Calculated properties

HSE06 gives ZrTa2SiC4 [No. 156] an E_form of -0.06 eV/atom.
PBEsol predicts that Pb6Si3C [No. 160] has an E_form of 0.73 eV/atom.
r2SCAN predicts that UPd2Al3 [No. 191] (remark: not the ground state) has an E_form of -0.66 eV/atom.
SevenNet-l3i5 (machine-learned potential) gives RbAlSe2O8 [P-3m1] an E_form of -1.30 eV/atom.
SevenNet-l3i5 (machine-learned potential) predicts that Cu2GaScO4 [No. 164] has an E_form of -1.83 eV/atom.
r2SCAN predicts that WVS2Te2 [P-6m2] (spins ferromagnetic) (remark: doubtful: it includes the strain energy of another functional's geometry) has an E_form of -0.51 eV/atom.
PET-MAD-S 1.6 (machine-learned potential) gives TaNbPtS6 [Cm] (remark: doubtful: it includes the strain energy of another functional's geometry) an E_form of -0.90 eV/atom.
PBEsol predicts that BaAg2MnS4 [No. 23] has an E_form of -0.73 eV/atom.